{"formula": "monoclinic (P21/c) ZrO2 with La on 12.5% of the cation sites, Si on 6.25% of the cation sites and compensating vacancies on 3.12% of the O sites", "case": "stress-free, one quasi-random Zr26La4Si2O62 cell", "xc": "r²SCAN", "remark": "not checked against measurements", "shortest edge of the pseudocubic cell [Å]": 5.241, "middle edge of the pseudocubic cell [Å]": 5.269, "longest edge of the pseudocubic cell [Å]": 5.378}